Relaxed structures from a DFT study of the reaction Rh(acac)(CO)2* → Rh(CO)2* + acac* on Rh(211) precovered with 4.5 Si per nm²

They can include metastable forms and reference structures, such as a clean host or a free molecule. Learned potentials proposed many of the starting structures, and made any amorphous part.

A slab (Rh120Si8), relaxed in rev-vdW-DF2 with the first 60 atoms held:
128
Lattice="13.4753 0 0 -2.6951 13.2031 0 0 0 27.5" pbc="T T F"
Rh 6.738 0 6
Rh -0.27 1.32 6
Rh 6.199 2.641 6
Rh -0.808 3.961 6
Rh 5.66 5.281 6
Rh -1.347 6.601 6
Rh 5.121 7.922 6
Rh -1.887 9.242 6
Rh 4.582 10.562 6
Rh -2.426 11.883 6
Rh 2.156 0.44 6.778
Rh 8.624 1.76 6.778
Rh 1.617 3.081 6.778
Rh 8.085 4.401 6.778
Rh 1.078 5.721 6.778
Rh 7.546 7.042 6.778
Rh 0.539 8.362 6.778
Rh 7.007 9.682 6.778
Rh 0 11.002 6.778
Rh 6.468 12.323 6.778
Rh 11.05 0.88 7.556
Rh 4.043 2.2 7.556
Rh 10.511 3.521 7.556
Rh 3.504 4.841 7.556
Rh 9.972 6.161 7.556
Rh 2.965 7.482 7.556
Rh 9.433 8.802 7.556
Rh 2.426 10.122 7.556
Rh 8.894 11.443 7.556
Rh 1.887 12.763 7.556
Rh 0 0 8.334
Rh 6.468 1.32 8.334
Rh -0.539 2.641 8.334
Rh 5.929 3.961 8.334
Rh -1.078 5.281 8.334
Rh 5.39 6.601 8.334
Rh -1.617 7.922 8.334
Rh 4.851 9.242 8.334
Rh -2.156 10.562 8.334
Rh 4.312 11.883 8.334
Rh 8.894 0.44 9.112
Rh 1.887 1.76 9.112
Rh 8.355 3.081 9.112
Rh 1.347 4.401 9.112
Rh 7.816 5.721 9.112
Rh 0.808 7.042 9.112
Rh 7.277 8.362 9.112
Rh 0.27 9.682 9.112
Rh 6.738 11.002 9.112
Rh -0.269 12.323 9.112
Rh 4.312 0.88 9.89
Rh 10.78 2.2 9.89
Rh 3.773 3.521 9.89
Rh 10.241 4.841 9.89
Rh 3.234 6.161 9.89
Rh 9.702 7.482 9.89
Rh 2.695 8.802 9.89
Rh 9.163 10.122 9.89
Rh 2.156 11.443 9.89
Rh 8.624 12.763 9.89
Rh 13.184 1.333 10.602
Rh 6.189 2.624 10.599
Rh 12.646 3.96 10.583
Rh 5.641 5.277 10.587
Rh 12.119 6.586 10.603
Rh 5.105 7.924 10.59
Rh 11.576 9.235 10.588
Rh 4.566 10.574 10.602
Rh 11.034 11.882 10.587
Rh 4.022 13.198 10.582
Rh 2.128 0.435 11.447
Rh 8.592 1.758 11.434
Rh 1.592 3.074 11.435
Rh 8.057 4.397 11.448
Rh 1.052 5.721 11.439
Rh 6.442 12.313 11.437
Rh 7.52 7.04 11.454
Rh 0.514 8.356 11.454
Rh 6.984 9.678 11.456
Rh -0.032 10.997 11.451
Rh 11.043 0.875 12.191
Rh 4.016 2.197 12.202
Rh 10.485 3.524 12.194
Rh 3.498 4.844 12.202
Rh 9.943 6.16 12.201
Rh 2.935 7.483 12.217
Rh 9.407 8.793 12.214
Rh 2.397 10.111 12.201
Rh 8.867 11.434 12.217
Rh 1.863 12.755 12.195
Rh 0.003 0.02 12.928
Rh 6.465 1.273 12.944
Rh -0.537 2.687 12.95
Rh 5.938 3.95 12.928
Rh 5.407 6.607 12.927
Rh -1.604 7.907 12.94
Rh 4.86 9.264 12.942
Rh 11.319 10.556 12.923
Rh -1.064 5.239 12.957
Rh 4.304 11.927 12.954
Rh 8.928 0.447 13.739
Rh 1.384 4.409 13.736
Rh 1.824 1.771 13.882
Rh 8.263 3.035 13.876
Rh 7.77 5.703 13.887
Rh 0.755 7.001 13.872
Rh 7.226 8.36 13.88
Rh 0.219 9.662 13.887
Rh 6.672 11.017 13.872
Rh -0.356 12.309 13.881
Rh 4.285 0.858 14.469
Rh 10.772 2.218 14.46
Rh 3.859 3.521 14.546
Rh 10.222 4.813 14.47
Rh 9.775 7.474 14.547
Rh 2.763 8.834 14.547
Rh 2.127 11.453 14.47
Rh 8.706 12.801 14.549
Rh 3.331 6.181 14.551
Rh 9.239 10.135 14.553
Si 13.035 1.433 14.922
Si 6.065 2.464 14.918
Si 5.571 5.233 14.939
Si 11.996 6.427 14.923
Si 5.018 7.932 14.938
Si 11.485 9.193 14.938
Si 4.393 10.672 14.923
Si 10.931 11.886 14.935
